First-principles data

MS0 run on InScCu4 (space group F-43m) finished: volume = 14.2 Å³ per atom
AM05 run on La2TiNbGe2 (space group P-4m2) finished: volume = 22.6 Å³ per atom